Calculated properties

Q: What does DFT-PBEsol give for the (11-20) surface of ZrAuCu (P-6m2) (13.4 Å film)?
A: The specific surface energy is 2.07 J/m².

Q: What does hybrid DFT (HSE06) give for Pd_Pt (4-fold site) in Ca₂Pt₃AlSi₄ (C222) (1/9 substitution)?
A: The electronic DOS in a window of about ±0.4 eV centered on the Fermi energy is 0.284 states/eV per atom.

Task: estimate the optB88-vdW result for KBaVF₆ (P3m1).
Answer: maximum spin magnetic moment on a single atom 1.778 μ_B

Q: What does DFT (r2SCAN) give for neutral P_As (next to 3 Ga and 1 In) in InGa₂PAs₂ (Cm) (36-atom supercell)?
A: The mean radial displacement of the defect's first coordination shell (positive outward) is -0.062 Å and the maximum atomic displacement in the host lattice is 0.066 Å.

Q: What does DFT (r2SCAN) give for ScMnGe(101̄0) (P6̄2m) (5.6 Å thick)?
A: The electronic DOS in a window of about ±0.2 eV centered on the Fermi energy is 0.704 states/eV per atom, the near-E_F spin polarization is -7.58 % and the maximum spin magnetic moment on a single atom is 4.170 μ_B.

Task: estimate the PET-OMat-S (machine-learned potential) result for Ta substituting for Zr in Y5Zr3N8 (R-3m) (1 in 6).
Answer: substitution energy E_sub 1.62 eV

Task: estimate the AK13 result for LiBaSr3B3N6 (R-3m).
Answer: hole effective mass (harmonic mean over directions) 0.974 m_e

Q: What does DFT (r2SCAN) give for Sn₃Si₁₃ (Cm)?
A: The computed widest gap in the density of states around E_F is 0.358 eV and the computed highest occupied to lowest unoccupied eigenvalue gap is 0.358 eV.

Q: What does hybrid DFT (HSE06) give for Zr₅Ni₄Al (P4/m)?
A: The electronic DOS in a window of about ±0.4 eV centered on the Fermi energy is 0.500 states/eV per atom.

Task: estimate the hybrid DFT (HSE06) result for the (11-20) surface of TaAlN2 (P3m1) (7.8 Å film) (remark: doubtful: it includes the strain energy of another functional's geometry).
Answer: specific surface energy 1.12 J/m²

Task: estimate the MACE-MPA-0 (machine-learned potential) result for Zr2V2Cu3AgGa8 (Fmm2).
Answer: polycrystalline shear wave velocity 2.425 km/s and Debye temperature from elastic wave velocities 319.6 K

Task: estimate the hybrid DFT (HSE06) result for Sc₃CoZn₂(110) (P4/mmm) (6.8 Å thick).
Answer: net spin moment 0.06 μB/atom